zinc-blende GaBi [F-43m], -1.6% uniaxial strain along [001] | r²SCAN | cell volume per atom: 32 Å³ per atom